First-principles data

AlMoSc (Pnma) by r²SCAN -> ρ 5.04 g/cm^3, energy relative to competing phases 127 meV/atom, E_coh per atom 4.64 eV atom⁻¹, density of states at the Fermi energy 0.72 per eV per atom
B4N4O2Ti (P-1) by r²SCAN -> ρ 2.61 g/cm^3, energy relative to competing phases 37 meV/atom, E_coh per atom 6.81 eV atom⁻¹
BiN12Ni11Zr36 (Pmm2) by r²SCAN -> ρ 7.26 g/cm^3, E_coh per atom 6.29 eV atom⁻¹, density of states at the Fermi energy 0.542 per eV per atom
Zn15Co16SiO48 (P1) by HSE -> ρ 5.70 g/cm^3, energy relative to competing phases 243 meV/atom